Calculated properties

compound	space group	case	functional	result
HfNb15V15WO80	Pm	-	HSE06 hybrid DFT	computed VBM–CBM gap 3.2 eV
Ta$_{3}$S$_{2}$	I4/mmm	-	r2SCAN+D4	density ρ 11.46 g/cm³; energy above the convex hull of competing phases 144 meV atom⁻¹; density of states at the Fermi level 0.35 per eV per atom
Ni37B36	C2	-	r2SCAN meta-GGA	formation energy -0.2 eV per atom
Ruddlesden-Popper Sr$_{3}$Fe$_{2}$O$_{6}$	-	-	r2SCAN meta-GGA	computed minimum direct band gap 2.00 eV
barium indium tantalate (Ba$_{2}$InTaO$_{6}$)	Fm-3m	(311)-oriented surface	r2SCAN meta-GGA	surface energy γ 1.3 J/m²
Cu$_{23}$O$_{12}$ (001) surface	P222	-	r2SCAN+U+rVV10	E$_{vac}$ − E$_{F}$ 5.5 eV
bismuth(III) oxide (Bi$_{2}$O$_{3}$)	P-42$_{1}$c	(001)-oriented surface	r2SCAN meta-GGA	surface energy γ 0.4 J/m²
VNi$_{2}$Be (103) surface	P4/mmm	no spin	r2SCAN meta-GGA	surface energy γ 2.9 J/m²
TlNbO3	Amm2	(100) surface	r2SCAN meta-GGA	surface energy γ 0.6 J/m²
Y$_{3}$BiO$_{7}$	P-1	-	r2SCAN meta-GGA	atomic volume 14 Å^3/atom
ZnAl2Te4	Pnma	(100) surface	r2SCAN+rVV10	surface energy γ 0.2 J/m²
Zn$_{5}$BeGa$_{2}$Al$_{10}$O$_{24}$	C2	carriers: electrons	HSE06 hybrid DFT	effective mass m* of electrons along the axis of smallest mass from the HSE06 hybrid functional 0.37 m₀; effective mass m* of electrons along the axis of largest mass from the HSE06 hybrid functional 0.40 m₀; assured electron DOS mass m$_{de}$ calculated with the HSE06 hybrid functional 0.38 m₀; min[E$_{CB2}$(k) − E$_{CB1}$(k)] for k near the CBM (HSE06) 1.3 eV; minimum direct CB1–CB2 splitting near the CBM (HSE06, up to 5 eV) 1.30 eV
Sr$_{2}$Ni$_{2}$GeP	Aem2	-	r2SCAN meta-GGA	compression modulus 72 GPa
YZr36Ni11N12	Pmm2	(001) surface, no spin	r2SCAN meta-GGA	surface energy γ 1.9 J/m²
Ti$_{6}$MnCu$_{4}$Cd$_{2}$ (001) surface	I4/mmm	no spin	r2SCAN meta-GGA	E$_{vac}$ − E$_{F}$ 3.5 eV
InGeAsO$_{6}$	P-31c	-	DD-r2SCANH with spin-orbit coupling	computed VBM–CBM gap 5.2 eV
GeSe2	P21/c	-	r2SCAN+rVV10	computed minimum direct band gap 1.86 eV
TaW$_{2}$Ge	P4/nmm	-	DFT (PBEsol)	density ρ 16.19 g/cm³; energy above the convex hull of competing phases 98 meV atom⁻¹; density of states at the Fermi level 0.31 per eV per atom
BiSbS$_{4}$	Cmc2$_{1}$	-	vdW-DF-cx	formation energy -0.3 eV per atom
half-Heusler HfPtPb	F-43m	-	HSE06 hybrid DFT	computed minimum direct band gap 1.47 eV; computed band gap with SOC 0.92 eV
Ti$_{3}$CdTlB$_{4}$	R3m	-	r2SCAN meta-GGA	formation energy -0.7 eV per atom
CoNiSi$_{2}$	Pmn2$_{1}$	-	r2SCAN meta-GGA	formation energy -0.5 eV per atom
CuBe$_{2}$AlO$_{4}$	P-3m1	-	r2SCAN meta-GGA	shear modulus G 119 GPa; modulus of elasticity 300 GPa
NaHf$_{2}$N$_{3}$	I4/mmm	-	r2SCAN meta-GGA	net magnetization 0.0 μB per atom